cubic Ru in Fm-3m, under (111)[11-2] shear, all other stress components relaxed by r²SCAN -> elastic strain energy per atom at a shear strain of 1.4% 1.3 meV per atom, elastic strain energy per atom at a shear strain of 3.5% 7.8 meV per atom, elastic strain energy per atom at a shear strain of 7% 30.9 meV per atom
amorphous InGaZnO_x (In/Ga/Zn molar ratio 4/1/1), O atom (neighbours In at 2.16 Å (which has 6 O), In at 2.16 Å (6 O), In at 2.23 Å (6 O), In at 2.24 Å (6 O)), quenched, defect-free, sample ID 7, 1 eV broadening applied, energy calibrant: measured ZnO peak by r2SCAN with half a core hole (remark: not checked against measurements; a learned potential made the glass) -> σ_peak (O K-edge absorption, 1st of 2 peaks) 1.00 Mb, O K-edge XANES peak height (absolute cross section, 2nd of 2 peaks) 1.00 Mb
gas-phase abstraction Co(EtCp)2 + CH3 → Co(cyclo[C(CH2CH2)CHCHCHCH])(EtCp) + CH4 by r2SCAN-D4//ωB97X-D3(BJ) (remark: the same calculation in ωB97M-V missed its lab check on transition metals' reaction enthalpies; a species has a lower, rearranged form) -> 298 K reaction enthalpy -19.4 kJ mol⁻¹
monoclinic HfO2(010) slab contacted on both sides by TiN(001), N atom (bonded to 5 Ti at 2.04 to 2.09 Å; 2.7 Å from the defect's centre; 2.2 Å into the electrode from the electrode's outer plane) at Si on Ti's site (0.5 Å outside the electrode's outer plane) in a stack by r2SCAN ΔSCF (remark: atoms' shifts narrowly missed their lab check; one small model of the interface; the stack has a lower, rebuilt form) -> change in the same atom's N 1s binding energy on introducing the defect -0.47 eV
a Ge vacancy near the interface of pseudomorphic Ge on Si(001), 0.7 Å into the Ge from interface 1, at a site bonded to 2 Ge + 2 Si, Fermi level at the VBM of Ge, against Ge by r²SCAN (remark: one site in one model; not checked against measurements) -> formation energy (q = 0) 2.54 eV, formation energy (q = -1) 2.35 eV, formation energy (q = -2) 2.37 eV
pristine MgO(100), ordered monolayer of C6H6O (R-OH → RO* + H*, R = phenyl, H* on a surface anion), 3.25 molecules/nm², 2 per cell by BEEF-vdW on rev-vdW-DF2 geometries (remark: this kind of calculation missed its lab check; such changes were mostly too negative; protons moved, so the layer isn't quite the equation's product) -> ΔΦ (vacuum level shift, no band bending) 0.65 eV
amorphous gallium-zinc oxide (5:1 Ga:Zn), O atom (neighbours Ga at 1.85 Å (which has 4 O), Ga at 1.90 Å (4 O), Ga at 1.94 Å (3 O); 2.88 Å from the defect) at an O vacancy (charge 0; the missing O was bonded to 2 Ga and 1 Zn; nearest metals Ga at 1.6 Å, Ga at 1.7 Å, Zn at 2.6 Å, Ga at 3.0 Å and Ga at 3.3 Å), spectral broadening 1 eV, measured ZnO peak used as the energy calibration standard by r2SCAN with half a core hole (remark: not checked against measurements; a learned potential made the glass) -> oxygen K-shell absorption cross-section σ at the spectrum's only peak 1.75 Mb
oxygen-vacancy–nitrogen complex near the interface of an amorphous Al2O3 film on amorphous InGaZn4O7, 1.0 Å into the a-InGaZn4O7 from interface 1 by r²SCAN (remark: one site in one model; the glass itself may hold the carrier; a nearby site is lower; a lower state of another sort isn't counted; includes a wider rearrangement of the stack; an unsure charge correction; the same calculation in HSE06 missed its lab check) -> E(+5/+2) − EV, with EV of amorphous InGaZn4O7 0.05 eV
gas-phase oxidative addition Rh(EtCp) + H2S → RhH(EtCp)(SH) by PBE0-D3(BJ)//ωB97X-D3(BJ) (remark: the same calculation in ωB97M-V missed its lab check on activation energies) -> enthalpy of the transition state at 298 K relative to the separated reactants for step 2 of 2 on the triplet pathway -105.6 kJ mol⁻¹
amorphous-state GaF3, reaction Ga* + NH3(g) → Ga(NH3)* at a top Ga atom (originally bonded to 5 F), in-plane supercell area: 1.39 nm2 by r2SCAN+rVV10 (remark: not checked against measurements; one site of one small amorphous model) -> reaction energy of ligand uptake -1.70 eV
an O vacancy holding one H in amorphous Al-Sn-Zn oxide (Al:Sn:Zn = 1:2:4), mean over sites by HISS + transition-state theory with r2SCAN prefactors (remark: a learned potential made the glass; not checked against measurements) -> log10 of the jump rate in Hz at 100 °C, lowest-barrier H hop between metal neighbours, charge state +1 -8.8, log10 of the jump rate in Hz at 250 °C, lowest-barrier H hop between metal neighbours, charge state +1 -2.6, log10 of the jump rate in Hz at 400 °C, lowest-barrier H hop between metal neighbours, charge state +1 0.9
amorphous InGaZnO_x (In/Ga/Zn molar ratio 1/3/6), In atom (bonded to 5 O; to 6 O without the defect; 2.62 Å from the defect) at an O vacancy with one H 2.4 Å away (charge -1; as H on metal; the missing O was bonded to 2 In, 1 Ga and 1 Zn; the metals nearest to the vacant site are In at 1.7 Å, Ga at 1.9 Å, Zn at 2.3 Å, In at 2.6 Å and Zn at 3.4 Å) by r²SCAN (remark: not checked against measurements; a learned potential made the glass; it may ionize in a larger cell; metals trap two of the electrons, and in HSE06 such forms are almost never as stable as charge +1; without the cell's charged background, about 0.2 eV higher per unit of positive charge; with the core hole its sign may differ) -> initial-state In 1s core-level shift (CLS) from the mean In binding energy in the defect-free film -0.06 eV, In 1s BE shift (initial state only, same atom, defective minus pristine) 0.26 eV